Calculated properties

We ran HSE06 on Pd3Pt4Ir (100) (space group I4/mmm) (5.8 Å thin film) (remark: doubtful: it includes the strain energy of another functional's geometry) and found that its specific surface energy is 2.02 J/m^2. We ran PET-OMAD-S (machine-learned potential) on Na2CdSiSeS3 (space group Cm) and found that its formation enthalpy is -0.87 eV atom⁻¹. We ran HSE12s on Ga3NiSr (100) (space group I4mm) (8.5 Å thin film) and found that its mean density of states in a window of roughly ±0.2 eV centred on EF is 0.467 states/eV per atom. We ran LDA on a Cd dopant on a Sb site in PdHfSb (space group Pnma) (1 out of 8) and found that its mean density of states in a window of roughly ±0.4 eV centred on EF is 0.443 states/eV per atom. When a neutral Yb-site vacancy in Ru2YbSi2 (space group I4/mmm) (supercell of 25 atoms) is calculated with r2SCAN (remark: doubtful: the average over energy may be far from the value at the Fermi level itself, and can even change the other way), the mean density of states in a window of roughly ±0.4 eV centred on EF is 2.627 states/eV per atom. We ran LDA on Bi2In3Sr2 (100) (space group C2/m) (5.6 Å thin film) (remark: doubtful: it includes the strain energy of another functional's geometry) and found that its specific surface energy is 0.57 J/m^2. We ran HSE06 on Si substituting for Al (site 2 of 7) in MoAl4 (space group P1) (1 in 24) and found that its mean density of states in a window of roughly ±0.4 eV centred on EF is 0.187 states/eV per atom. We ran HISS on Ti4MgO8 (001) (space group F-43m) (12.6 Å thin film) and found that its vacuum work function is 2.96 eV. When N substituting for Se in 2H-NbSe2 (space group P63/mmc) (1 in 16) is calculated with r2SCAN+D3(BJ) (remark: doubtful: the cells may differ in a second way, such as a distortion that only some of them made, so their differences needn't come from the stated change), the mean density of states in a window of roughly ±0.4 eV centred on EF is 0.645 states/eV per atom. We ran r2SCAN on NiRhRu4 (11-20) (space group P3m1) (4.0 Å thin film) and found that its specific surface energy is 3.08 J/m^2. When Ru5WSc4 (110) (space group P4/mmm) (6.6 Å thin film) is calculated with PBEsol, the vacuum work function is 4.36 eV. We ran r2SCAN on low-cristobalite AlPO4 (110) (10.2 Å thin film) and found that its electron affinity χ is 2.48 eV. When LiNaRb2Te2 (space group P-4m2) is calculated with DD-r2SCANH, the calculated VBM–CBM gap is 3.78 eV. We ran HSE06 on Cu2Sb3 (10-11) (space group R-3c) (5.6 Å thin film) and found that its vacuum work function is 4.62 eV. We ran PET-OMat-S (machine-learned potential) on a neutral Y-site vacancy (next to 2 Pd and 2 Se) in Pd2Y7Se2 (space group Imm2) (33-atom supercell, elemental reference states) and found that its E_form is 2.02 eV. We ran HSE06 on a Ta dopant on a Re site in ReCaBa2O6 (space group I4/m) (1 out of 4) (remark: doubtful: it includes the strain energy of another functional's geometry) and found that its substitution energy is -5.98 eV. When Ba2Al7Ge (space group P-4m2) is calculated with r2SCAN, the a-axis lattice constant is 4.620 Å and the unit-cell parameter c is 11.06 Å. We ran r2SCAN on a Ti dopant on a Mn site in MnLi2Br5 (space group Cm) (1 out of 4) and found that its a-axis lattice constant is 10.52 Å, its unit-cell edge length b is 8.479 Å, its unit-cell parameter c is 6.139 Å, its average of the 5 shortest interatomic distances from the doping site is 2.442 Å and its relative change in volume per atom is 1.264 %. When a Ge dopant on a Si site in Mn3Si (space group P4/mmm) (1 out of 8) is calculated with PBEsol, the substitution energy is 1.08 eV. When BiHg3I3 (space group Pm) is calculated with HSE06, the calculated VBM–CBM gap is 0.19 eV. When Ir substituting for Ru in B20 RuGe (space group P213) (1 in 16) is calculated with HSE06 (remark: doubtful: it includes the strain energy of another functional's geometry), the substitution energy is 0.51 eV. As measured, PtFe3 (Cu3Au type, Pm-3m) has an ordered moment of 2.7 μB (for Fe, 4.2 K, atomically ordered). We ran HISS on PtFe3 (space group I4/mmm) (remark: doubtful: the run may have ended in a false, metastable or unconverged electronic or spin state) and found that its mean density of states in a window of roughly ±0.2 eV centred on EF is 0.233 states/eV per atom, its electron spin polarization in an energy window around EF is -24.76 % and its maximum local spin moment is 3.332 Bohr magnetons. We ran PBEsol on the (100) surface of Fr2AsOF5 (space group I4mm) (6.4 Å film) and found that its calculated lowest direct band-gap energy E_dir is 3.422 eV. We ran SevenNet-0+D3(BJ) (machine-learned potential) on a F dopant on a N site in CuBC4N4 (space group P-43m) (1 out of 16) and found that its substitution energy is 0.47 eV. We ran r2SCAN on Sb substituting for Fe in FeAl6 (space group Cmcm) (1 in 4) and found that its mean density of states in a window of roughly ±0.4 eV centred on EF is 0.391 states/eV per atom. We ran rev-vdW-DF2 on Sr2TeBr2 (space group P-3m1) and found that its calculated largest energy gap near the Fermi level is 2.811 eV and its calculated HOMO-LUMO gap is 2.811 eV. When CuAu2Pd5 (space group I4/mmm) is calculated with HSE06 (remark: doubtful: it includes the strain energy of another functional's geometry), the formation enthalpy is -0.13 eV atom⁻¹. When Ni2Pt (010) (space group Cmcm) (11.0 Å thin film) is calculated with MS-B86bl, the calculated VBM–CBM gap is 0.00 eV. We ran r2SCAN+D3(BJ) on ReMg7C12 (space group P1) (intermediate pair) (remark: doubtful: it includes the strain energy of another functional's geometry) and found that its pair interaction energy E_int (negative values indicate attraction) is -0.587 eV. When GaInP2 (11-20) (space group P3m1) (6.0 Å thin film) is calculated with vdW-DF-cx, the electron affinity χ is 4.33 eV. We ran HSE06 on Nb2Te3 (100) (space group C2/m) (12.4 Å thin film) and found that its mean density of states in a window of roughly ±0.2 eV centred on EF is 0.293 states/eV per atom. We ran HISS+SOC on Th2N2S (11-20) (space group P-3m1) (4.0 Å thin film) and found that its electron affinity χ is 2.00 eV.